crystal & symmetry & functional & calculated energy band gap [eV] \\
\hline
C16H16N2Se4 & P-1 & HSE06+D3(BJ) & 1.94 \\